AgIn5Se4S4 [P-42m, #111], p-type transport | HSE06 with spin–orbit coupling | maximum power factor divided by relaxation time at 300 K: 21 ×10¹⁰ W/(m K² s) | maximum power factor divided by relaxation time at 600 K: 40 ×10¹⁰ W/(m K² s) | maximum power factor divided by relaxation time at 900 K: 51 ×10¹⁰ W/(m K² s)
Cs2Al2O(PO4)2 [P-1, #2], conduction electrons | HSE06 with spin–orbit coupling | maximum power factor divided by relaxation time at 300 K: 2.8 ×10¹⁰ W/(m K² s) | maximum power factor divided by relaxation time at 600 K: 7.9 ×10¹⁰ W/(m K² s) | maximum power factor divided by relaxation time at 900 K: 14 ×10¹⁰ W/(m K² s)
SrZrWO6 [P-31c, #163], conduction electrons | HSE06 with spin–orbit coupling (remark: The electrons are so heavy that they may hop rather than move in bands, which the calculation assumes) | maximum power factor divided by relaxation time at 300 K: 5.6 ×10¹⁰ W/(m K² s) | maximum power factor divided by relaxation time at 600 K: 6.3 ×10¹⁰ W/(m K² s) | maximum power factor divided by relaxation time at 900 K: 6.3 ×10¹⁰ W/(m K² s)
monoclinic potassium hexachlorotellurate, p-type transport | HSE06 with spin–orbit coupling | maximum power factor divided by relaxation time at 300 K: 11 ×10¹⁰ W/(m K² s) | maximum power factor divided by relaxation time at 600 K: 15 ×10¹⁰ W/(m K² s) | maximum power factor divided by relaxation time at 900 K: 15 ×10¹⁰ W/(m K² s)
YBiSn2O7 [Imma, #74], p-type transport | HSE06 with spin–orbit coupling | maximum power factor divided by relaxation time at 300 K: 5.0 ×10¹⁰ W/(m K² s) | maximum power factor divided by relaxation time at 600 K: 15 ×10¹⁰ W/(m K² s) | maximum power factor divided by relaxation time at 900 K: 26 ×10¹⁰ W/(m K² s)
KScF4 (potassium tetrafluoroscandate) [C2/m, #12], p-type transport | r2SCAN with spin–orbit coupling (remark: The holes are so heavy that they may hop rather than move in bands, which the calculation assumes) | maximum power factor divided by relaxation time at 300 K: 7.0 ×10¹⁰ W/(m K² s) | maximum power factor divided by relaxation time at 600 K: 6.8 ×10¹⁰ W/(m K² s) | maximum power factor divided by relaxation time at 900 K: 6.1 ×10¹⁰ W/(m K² s)
Bi3TaO7 [P-1, #2], conduction electrons | r2SCAN with spin–orbit coupling | maximum power factor divided by relaxation time at 300 K: 14 ×10¹⁰ W/(m K² s) | maximum power factor divided by relaxation time at 600 K: 16 ×10¹⁰ W/(m K² s) | maximum power factor divided by relaxation time at 900 K: 14 ×10¹⁰ W/(m K² s)
ZrPtGe [Pnma, #62], p-type transport | HSE06 with spin–orbit coupling | maximum power factor divided by relaxation time at 300 K: 8.5 ×10¹⁰ W/(m K² s) | maximum power factor divided by relaxation time at 600 K: 16 ×10¹⁰ W/(m K² s) | maximum power factor divided by relaxation time at 900 K: 16 ×10¹⁰ W/(m K² s)